r2SCAN gives P on Hf's site in monoclinic HfO2 (P21/c) (charge +1, C1 symmetry, atom: the defect's P, with 4 O as neighbours) an on-site force constant (stiffest axis, with all other atoms held) of 65.9 eV/Å², an on-site force constant (middle axis, with all other atoms held) of 56.6 eV/Å² and an on-site force constant (softest axis, with all other atoms held) of 43.1 eV/Å².